First-principles data

zirconium(IV) selenide (No. 166) | r2SCAN+rVV10 (remark: without LO-TO splitting) | top zone-centre optical mode 250 cm^-1
WTiN2 (No. 59) | r2SCAN meta-GGA | electronic density of states near the Fermi level (within about 0.2 eV) 0.156 states/eV per atom
SnH (No. 166) | rev-vdW-DF2 | volume per atom 20 Å³ per atom
gallium orthovanadate (No. 63) | vdW-DF3-opt1 | harmonic mean of the directional hole effective masses 1.734 mₑ
NbLu2KO6 (No. 12) | MACE-MPA-0 (machine-learned potential) | volume per atom 14 Å³ per atom
SrCaO2 (I41/amd) | MACE-MPA-0 (machine-learned potential) | elastic constant C44 64.02 GPa | polycrystalline Poisson's ratio ν (Hill average) 0.221 | longitudinal sound speed in the polycrystalline material 6.513 km/s | transverse acoustic velocity vT in polycrystalline form 3.900 km/s | θD from the mean sound velocity 511.3 K
InAl5N4As2 (R3) | HSE06 hybrid DFT | calculated Eg 1.4 eV
Li2SnSTe2 (P3m1) | r2SCAN meta-GGA (remark: without LO-TO splitting) | top zone-centre optical mode 277 cm^-1
PdCu4In (F-43m) | DFT (PBEsol) | minimum optical phonon frequency ω_min at the Γ point (imaginary modes negative) 75.90 cm^-1 | λ 0.320 | electron mean free path (EMFP) at 300 K 10.81 nm
scheelite-type zirconium(IV) silicate, under biaxial strain of +2.4% in the (001) plane | DD-PBE0 | calculated lowest direct band-gap energy E_dir 6.484 eV
ScBiSb2Se2Te4 (Pm), +1.5% biaxial strain in the (010) plane | rVV10 | minimum optical phonon frequency ω_min at the Γ point (imaginary modes negative) 36.69 cm^-1
Pt2W (No. 71), uniaxial strain ε = -2.25% along [100] | HSE06 hybrid DFT (remark: without LO-TO splitting) | top zone-centre optical mode 193 cm^-1